{"compound": "molybdenum disilicide", "space_group": "No. 139", "system": "(001) cleavage through a layer of substitutional Cu on Mo sites, C11b structure, 2.44 Cu per nm² or 1 per 4 primitive cells of the plane, neutral cell, cut between atomic planes 1.33 Å apart, with Si outermost on both sides", "method": "RPBE on rescaled r2SCAN geometries", "remark": "not checked against measurements", "change in the rigid work of separation per Cu atom (from the pure crystal's) [eV]": -1.93, "peak traction (in rigid separation, estimated at r2SCAN's peak opening) [GPa]": 27.8, "relative change in the peak traction (from the pure crystal's, estimated at r2SCAN's peak opening) [%]": -13.6}